crystal	case	method	result
oxygen interstitial in the subsurface region of NiSi2(111) (Si-terminated)	2.0 O atoms/nm², most stable site up to 2.58 Å deep	rev-vdW-DF2	height of O above the clean surface's top atoms -2.44 Å; distance from O to the nearest Si 1.68 Å; distance from O to the nearest Ni 1.91 Å; Bader charge of O -1.57 e
O substituting for one Al atom at a depth of 2.8 Å in Al-terminated RuAl(100)	O relaxes off the site	rev-vdW-DF2	height of O above the clean surface's top atoms -4.14 Å; displacement of O from the lattice site 1.32 Å; distance from O to the nearest Al 1.85 Å; distance from O to the nearest Ru 2.11 Å; Bader charge of O -1.15 e; largest displacement of a host atom 0.19 Å